First-principles data

[rSCAN] CuGaSi2O6 in R3 (remark: doubtful): reciprocal of the direction-averaged inverse hole effective mass = 4.692 mₑ
[r2SCAN] Li3AsO4 in P-43n: reciprocal of the direction-averaged inverse hole effective mass = 1.771 mₑ
[SCAN] BeSnPSb in Cc (remark: doubtful: the gap is so narrow that the bands may be inverted): reciprocal of the direction-averaged inverse hole effective mass = 0.137 mₑ
[r2SCAN] SrGeSe2 in Pmc21, on the lattice of SrSnSe2 (remark: doubtful): reciprocal of the direction-averaged inverse hole effective mass = 0.517 mₑ
[BEEF-vdW] C6H2B2Cl2Se4 in P-1, -3% biaxial strain in the (001) plane, other dimensions held (remark: doubtful): reciprocal of the direction-averaged inverse hole effective mass = 2.296 mₑ
[r²SCAN+D3(BJ)] In2TeSe in P-6m2: reciprocal of the direction-averaged inverse hole effective mass = 0.138 mₑ
[BLYP] Sr5TaSb3O15 in P3m1: reciprocal of the direction-averaged inverse hole effective mass = 1.571 mₑ
[MGGAC] M'-YTaO4 in P2/c, +2.4% shear strain between [010] and [001]: reciprocal of the direction-averaged inverse hole effective mass = 1.992 mₑ